First-principles data

At the transition-state theory on r2SCAN+rVV10 level, the reaction Ru(dmbd)(CO)2* + H2 → Ru(dmbd)(CO)(H2)* + CO on a-HfO2 surface terminated by OH (6.7 nm⁻²), with Ru(dmbd)(CO)2 chemisorbed through loss of CO from Ru(dmbd)(CO)3 (supercell area 1.19 nm², p_gas = 10 Pa) (remark: not checked against measurements; a higher saddle may lie on the way; one patch of a glass that a learned potential made; the ligand could probably leave far faster unaided; the precursor's own reaction is doubtful; the saddle covers only part of the step; with estimated vibrations) shows a log10 of the attempt frequency for reaction from the adsorbed state in s⁻¹ at 250 °C of 13.6 and a log10 of the surface reaction rate constant relative to the adsorbed state, k in s⁻¹, T = 250 °C of -0.6.